SrMnZnSb [P4/nmm, tetragonal] by PBEsol (remark: not the ground state) -> net spin moment 0.52 μB per atom
BaSrScRuO6 [F-43m, cubic] by TASK (remark: not the ground state) -> net spin moment 0.30 μB per atom
FeCo4Pd [P6/mmm, hexagonal] by r2SCAN -> net spin moment 1.80 μB per atom
BaSrScFeO6 [F-43m], on the lattice of BaSrScTiO6 by BLYP -> net spin moment 0.30 μB per atom
Ru3Co4Ni [Pm, monoclinic] by SOGGA -> net spin moment 0.51 μB per atom
Fe6PtPd [Fm-3m], +1.5% uniaxial strain along [001] by MS2 -> net spin moment 2.22 μB per atom
orthorhombic YbFeO3 [Pnma, orthorhombic] by BEEF-vdW (remark: 4f moments left out) -> net spin moment 0.52 μB per atom [lab value: saturation moment per atom = 0.009 μB (orthoferrite, in a saturating field, weak ferromagnetic moment of canted antiferromagnet)]
BaRuPtO6 [P312, trigonal] by PBEsol -> net spin moment 0.22 μB per atom
CoPt4 [I4/mmm, tetragonal] by r2SCAN-L -> net spin moment 0.62 μB per atom
Rb2CoF6 [Fm-3m] by PBEsol -> net spin moment 0.11 μB per atom
Nb3Co3Pt2 [Pmm2], on the lattice of Mo3Co3Pt2 by r2SCAN -> net spin moment 0.62 μB per atom
CrPt2In [P4/mmm, tetragonal], biaxial ε_∥ = -1.2%, (001) plane by MN15-L -> net spin moment 0.00 μB per atom
K2MnBr4 [I4/mmm, tetragonal] by LDA (remark: not the ground state) -> net spin moment 0.71 μB per atom
Mn2C [I4/mcm] by r2SCAN -> net spin moment 1.71 μB per atom
ordered Hf0.25Zr0.75CoPdIn [P-43m, cubic], in the HfZr3Co4Ni4In4 lattice by HSE06 -> net spin moment 0.48 μB per atom
β-MnO2, biaxial ε_∥ = +0.75%, (001) plane by PBEsol -> net spin moment 0.00 μB per atom
CdMnO3 [I4/mcm, tetragonal], in the CdTiO3 lattice by r2SCAN -> net spin moment 0.60 μB per atom
FeGe2 [I4/mcm], -0.75% uniaxial strain along [001] by WC -> net spin moment 0.39 μB per atom
Sr2RuAlO6 [Fm-3m, cubic], ε_biax = +2% in the (001) plane, all other strains zero by BEEF-vdW (remark: not the ground state) -> net spin moment 0.30 μB per atom
Ru5Cu2Ni [R-3m, rhombohedral] by PBEsol -> net spin moment 0.13 μB per atom
Co3Ni [P6_3/mmc, hexagonal] by SCAN+rVV10 -> net spin moment 1.50 μB per atom
GdAu6Si2 [P4/mmm, tetragonal] by r2SCAN -> net spin moment 0.79 μB per atom
GdCu2 [Imma, orthorhombic] by vdW-DF2 -> net spin moment 2.38 μB per atom
Co6Sn5Al [Cmmm, orthorhombic], biaxial ε_∥ = +1.2%, (010) plane by HSE06 -> net spin moment 0.47 μB per atom